Computed values

crystal, system, functional, remark, quadrupole coupling constant C_Q of ¹¹⁵In [MHz], asymmetry ηQ of the quadrupole coupling tensor
am-InGaZnO4, "In atom (bonded to 6 O; 2.54 Å from the defect) at interstitial H (charge +1; as a hydroxyl; nearest metals Zn at 2.2 Å, In at 2.5 Å, In at 2.6 Å, Ga at 2.6 Å and In at 2.7 Å)", r²SCAN, "such values missed their lab check, which had only other elements; a learned potential made the glass", -97, 0.54